First-principles data

amorphous Ta$_2$O$_5$ surface bearing 4.7 OH groups per nm², reaction Mo(cht)(CO)3 → Mo(cht)(CO)2* + CO (Mo(cht)(CO)3 = tricarbonyl(cycloheptatriene)molybdenum), 1.27 nm² cell
functional: r2SCAN+rVV10
remark: one patch of a glass that a learned potential made; other bonds change too; the slab has a lower form
d$_{TS}$(Mo–O) of the bond formed in the reaction: 2.42 Å
d$_{TS}$(Mo–C) of the bond cleaved in the reaction: 2.61 Å
lower limit on the imaginary-mode wavenumber at the TS: 122 1/cm
ZPE correction to the transition-state energy, relative to the separated reactants: 0.03 eV

methylated amorphous SiO2 (a model of SiOCH), with 2.8 Si-CH3 and 1.4 OH per nm², reaction MoF6 → MoF5* + F* (opening one of the surface's Si-O bonds), 1.45 nm² cell
functional: r2SCAN+rVV10
remark: one patch of a glass that a learned potential made; the slab may have a lower form
d$_{TS}$(Mo–O) of the bond formed in the reaction: 2.25 Å
d$_{TS}$(F–Si) of the bond formed in the reaction: 2.00 Å
d$_{TS}$(Mo–F) of the bond cleaved in the reaction: 2.00 Å
d$_{TS}$(O–Si) of the bond cleaved in the reaction: 1.78 Å
lower limit on the imaginary-mode wavenumber at the TS: 92 1/cm